{"formula": "LiIr2CuO6", "sg": "R3", "xc": "MACE-MPA-0 (machine-learned potential)", "lowest Γ-point phonon frequency excluding acoustic modes (imaginary reported as negative) [cm-1]": 78.84}
{"formula": "CoCr13Ir2", "sg": "P4/mmm", "xc": "MACE-MPA-0 (machine-learned potential)", "lowest Γ-point phonon frequency excluding acoustic modes (imaginary reported as negative) [cm-1]": 78.50}
{"formula": "RuV2", "sg": "P-3m1", "xc": "DFT-HSE06", "lowest Γ-point phonon frequency excluding acoustic modes (imaginary reported as negative) [cm-1]": 212.5}
{"formula": "AgGdOS", "sg": "P4/nmm", "xc": "DFT-r2SCAN", "lowest Γ-point phonon frequency excluding acoustic modes (imaginary reported as negative) [cm-1]": 18.59}
{"formula": "C3IrNP2Sr3", "sg": "Pm", "xc": "SevenNet-l3i5 (machine-learned potential)", "lowest Γ-point phonon frequency excluding acoustic modes (imaginary reported as negative) [cm-1]": 34.31}
{"formula": "HfZn7", "sg": "Fm-3m", "xc": "PET-OMAD-S (machine-learned potential)", "lowest Γ-point phonon frequency excluding acoustic modes (imaginary reported as negative) [cm-1]": 29.07}
{"formula": "ordered HfSn0.5Si0.5O4", "sg": "Imm2", "xc": "SevenNet-0+D3(BJ) (machine-learned potential)", "lowest Γ-point phonon frequency excluding acoustic modes (imaginary reported as negative) [cm-1]": 76.99}
{"formula": "GaHSiSr", "sg": "P3m1", "case": "-2.4% biaxial strain in the (10-10) plane", "xc": "DFT-PBEsol", "lowest Γ-point phonon frequency excluding acoustic modes (imaginary reported as negative) [cm-1]": 137.6}
{"formula": "C3NTi2V2", "sg": "R-3m", "xc": "MACE-MPA-0 (machine-learned potential)", "lowest Γ-point phonon frequency excluding acoustic modes (imaginary reported as negative) [cm-1]": 149.8}
{"formula": "ordered Cd0.75Zn0.25S0.75Te0.25", "sg": "P3m1", "xc": "Stillinger-Weber (force field)", "lowest Γ-point phonon frequency excluding acoustic modes (imaginary reported as negative) [cm-1]": 47.68}
{"formula": "ordered GeS0.75Te0.25", "sg": "C2/m", "xc": "PET-OMat-S (machine-learned potential)", "lowest Γ-point phonon frequency excluding acoustic modes (imaginary reported as negative) [cm-1]": -132.9}
{"formula": "Fe6GeIn", "sg": "P4/mmm", "xc": "MACE-MPA-0 (machine-learned potential)", "lowest Γ-point phonon frequency excluding acoustic modes (imaginary reported as negative) [cm-1]": 110.8}
{"formula": "AsCsH4", "sg": "C2", "xc": "DFT-PBEsol", "lowest Γ-point phonon frequency excluding acoustic modes (imaginary reported as negative) [cm-1]": 23.57, "direction-averaged optical dielectric constant": 3.760, "direction-averaged n(0)": 1.939}
{"formula": "ScInPo2", "sg": "P-3m1", "xc": "SG4", "lowest Γ-point phonon frequency excluding acoustic modes (imaginary reported as negative) [cm-1]": 55.76}
{"formula": "PbTi3", "sg": "Pm-3m", "xc": "WC", "lowest Γ-point phonon frequency excluding acoustic modes (imaginary reported as negative) [cm-1]": 135.3, "spectral reflectance at 589 nm [%]": 60.82, "n(589 nm)": 2.792, "absorption index k at 589 nm": 3.759, "n(193 nm)": 1.381, "absorption index k at 193 nm": 2.581}
{"formula": "GeLiLuPt", "sg": "F-43m", "xc": "DFT-PBEsol", "lowest Γ-point phonon frequency excluding acoustic modes (imaginary reported as negative) [cm-1]": 131.2, "birefringence (n_e − n_o)": 0.000}